compound	space group	method	lattice constant a [Å]
Ca6TiO8	Fm-3m, No. 225	r²SCAN	9.444